Simulation summary

[r²SCAN+rVV10 with HSE06 band edges] 1L h-BN/TiTe₂: electron Schottky barrier = 3.821 eV, hole Schottky barrier = 1.80 eV
[r2SCAN meta-GGA] amorphous Zr0.6La0.4O1.8 on Si (remark: a learned potential made the glass; this method failed its lab check): dielectric layer mass density = 5.689 g/cc, electronic dielectric constant of the gate insulator = 4.387
[r2SCAN meta-GGA] Ni₂Si contact on BeTe(001): γ_int = 1.72 J/m²
[r²SCAN+rVV10] Aea2 Si2CN4(100) on Pm-3m NiAl(110) (remark: this method missed its lab check): film material's bulk static relative permittivity normal to the interface = 5.17, bulk ε_∞ of the film material along the surface normal = 2.85
[r²SCAN+rVV10 with HSE06 band edges] rhombohedral MoS₂(0001) on a trigonal SnS₂(0001) substrate: valence band step from the substrate to the film = 1.63 eV, conduction band step from the substrate to the film = 0.76 eV
[r²SCAN+rVV10] film of Ir(001) on ZrO₂(101) (tetragonal zirconia structure) (remark: this method failed a lab check: a work of adhesion's change between two substrates): reversible work per unit area to separate the interface into two free surfaces = 1.65 J/m², work of adhesion W_ad (at most 2γ_metal) = 1.65 J/m², angle of contact = 122 degrees
[r²SCAN with HSE06 band edges] film of Cd on a-HfSiO₄ (remark: a learned potential made the glass; doubtful): hole Schottky barrier = 4.742 eV
[r²SCAN with HSE06 band edges] Ta₅Si₃ contact on Si(111), with segregated S (remark: this method failed its lab check): electron Schottky barrier = 0.29 eV, hole Schottky barrier = 0.83 eV
[r²SCAN with HSE06 band edges] Nb₅Si₃ contact on CdTe(001) (remark: this method failed its lab check): electron Schottky barrier = 0.43 eV, hole Schottky barrier = 0.82 eV
[r²SCAN+rVV10] film of Ru(0001) on SrMoO₄(112) (scheelite structure): interface spacing = 1.64 angstrom
[r²SCAN with HSE06 band edges] VPt contact on SiGe(001) (remark: this method failed its lab check): electron Schottky barrier = 0.78 eV, hole Schottky barrier = 0.26 eV
[r²SCAN+rVV10] tetragonal CdZnTe₂(100) [zincblende (110)] grown on cubic SiGe(110): work per unit area to separate the interface into two free surfaces = 1.14 J/m², shortest distance across the interface = 2.36 angstrom, interface dipole potential = -0.56 eV
[r²SCAN+rVV10] cubic CdS(100) grown on L-Mg₂NF(001): work per unit area to separate the interface into two free surfaces = 1.10 J/m², shortest distance across the interface = 2.25 angstrom, interface dipole potential = 0.72 eV
[r²SCAN+rVV10] cubic ZrRh₃(100) grown on tetragonal HfO₂(001) (remark: this method failed a lab check: work of separation): work per unit area to separate the interface into two free surfaces = 2.24 J/m²
[r²SCAN+rVV10] α-Mg₃Sb₂(10-11) grown on zinc-blende ZnTe(100): work per unit area to separate the interface into two free surfaces = 0.62 J/m², shortest distance across the interface = 2.64 angstrom, interface dipole potential = -1.04 eV
[r²SCAN+rVV10] orthorhombic Hf₃AlN(021) grown on tetragonal AgAlS₂(101): shortest distance across the interface = 2.50 angstrom, interface dipole potential = 0.04 eV
[r²SCAN with HSE06 band edges] PtSi contact on Si(110), with segregated Sn (remark: this method failed its lab check): electron Schottky barrier = 0.71 eV, hole Schottky barrier = 0.41 eV
[r²SCAN+rVV10] monoclinic HfZrO₄(001) grown on fcc Cu(100) (remark: carriers leaked into the film; an idealized interface; this method failed its lab check): inverse interface capacitance 1/C_i (ions frozen) = 0.2 m²/F, interface contribution to EOT (frozen ions) = 0.1 angstrom
[a dielectric-dependent hybrid with spin–orbit coupling] BiLuO3/Ba0.5Pb0.5HfO3 on BiLuO3(001): valence band step from the second layer to the first layer = 0.487 eV, computed energy gap of the first layer = 3.557 eV, computed energy gap of the second layer = 4.529 eV
[r²SCAN+rVV10 with HSE06 band edges] orthorhombic Y₃TaO₇(110) on a cubic HfO₂(111) substrate: valence band step from the substrate to the film = 0.20 eV, conduction band step from the substrate to the film = -0.17 eV
[r²SCAN+rVV10 with HSE06 band edges] orthorhombic NiGe(001)/α-Cr₂O₃(01-12) Schottky contact (remark: this method failed a lab check: a barrier's change between two metals on one substrate): electron Schottky barrier = 2.49 eV, hole Schottky barrier = 2.05 eV
[r²SCAN+rVV10] film of K(110) on B-ended W₂B(001) (CuAl2 structure): reversible work per unit area to separate the interface into two free surfaces = 1.15 J/m², work of adhesion W_ad (at most 2γ_metal) = 0.26 J/m², angle of contact = 0 degrees, interface spacing = 2.30 angstrom
[r²SCAN+rVV10] P63/mmc TiSe(10-10) on P63/mmc PdTe(10-11): work per unit area to separate the interface into two free surfaces = 1.18 J/m², shortest distance across the interface = 2.45 angstrom, contact potential across the interface = -0.87 eV
[HSE06 hybrid DFT] interfacial germanium impurity on silicon lattice sites, PtSi(110) on Si(111), 1.3 × 10¹⁴ atoms per square centimeter (remark: an idealized interface; the same calculation in r2SCAN failed its lab check): energy with respect to the main interfacial site when replacing Si in the silicon interior = 0.07 eV, energy for Si-site substitution in the third atomic layer of Si with respect to the main interfacial site = 0.04 eV, site energy w.r.t. the main interface site (substitutional, 1st Si atomic layer) = 0.00 eV, E(Si site, bulk PtSi) − E(main interface site) = 0.46 eV
[r²SCAN+rVV10] cubic Fe(110) grown on cubic FeCo(110): work per unit area to separate the interface into two free surfaces = 6.00 J/m², shortest distance across the interface = 2.45 angstrom, contact potential across the interface = 0.05 eV
[dielectric-dependent PBE0] amorphous Zn0.7Hf0.3O1.3 on 4H-SiC (remark: a learned potential made the glass): computed insulator bandgap E_g = 4.273 eV
[r2SCAN meta-GGA] crystalline MoNbN2 on amorphous Al2O3 with 7 O/nm² between them (remark: a learned potential made the glass; this method failed its lab check): effective work function (EWF) = 5.994 eV
[r²SCAN with HSE06 band edges] TaB₂ contact on 6H-SiC(0001) (remark: this method failed its lab check): electron Schottky barrier = -0.02 eV, hole Schottky barrier = 2.93 eV
[r²SCAN+rVV10 with HSE06 band edges] cubic CdTe(110) on a rhombohedral Ba₃As₂O₈(01-12) substrate: valence band step from the substrate to the film = 2.62 eV, conduction band step from the substrate to the film = -2.36 eV
[r²SCAN+rVV10] tetragonal Zr₃GeO₈(103) grown on cubic Fe(110) (remark: this method missed its lab check): ion-clamped dielectric constant of the film perpendicular to its plane = 4.69
[a dielectric-dependent hybrid with spin–orbit coupling] interface of Ca₀.₅Pb₀.₅ZrO₃ with Sr₀.₅Ca₀.₅Zr₀.₇₅Ti₀.₂₅O₃ (substrate: Sr₀.₅Ca₀.₅Zr₀.₇₅Ti₀.₂₅O₃(001)) (remark: this method failed a lab check: barrier for electrons): conduction band step from the first layer to the second layer = -0.808 eV
[r²SCAN+rVV10] Pnma NiSi(001) on Pnnm FeP2(010): shortest distance across the interface = 2.27 angstrom, interface dipole potential = -0.61 eV